| formula | system | method | work function Φ [eV] |
|---|---|---|---|
| NbSe₂ | nanosheet, parallel bilayer, Se-on-Se stacking | PBE+D3(BJ) | 5.56 |